Computed values

cubic Pb2Mn3O8 in No. 198 was studied in r2SCAN meta-GGA, where its cell volume per atom equals 13.3 Å^3/atom. Within r²SCAN+rVV10, orthorhombic Cs2PdTe2 in No. 55 is found to have a cell volume per atom of 43.1 Å^3/atom. orthorhombic Ru2Ir2BeSi2 in No. 62 was studied in DFT (PBEsol), where its cell volume per atom equals 12.3 Å^3/atom. Within r2SCAN meta-GGA, Sc3ZrTiN5 in R3m is found to have a cell volume per atom of 11.1 Å^3/atom.